| Formula | Symmetry | Method | ΔE$_{f}$ [eV per atom] |
|---|---|---|---|
| MgPd$_{2}$Sn | Fm$\bar{3}$m | r2SCAN | -0.7 |
| Ba$_{4}$Mo$_{3}$O$_{10}$ | I4/mmm | r2SCAN | -2.7 |
| Mg$_{3}$B$_{14}$C$_{6}$N$_{8}$ | P$\bar{3}$ | r2SCANh | -0.7 |
| CsMnN$_{2}$ | Fd$\bar{3}$m | r2SCAN | -0.3 |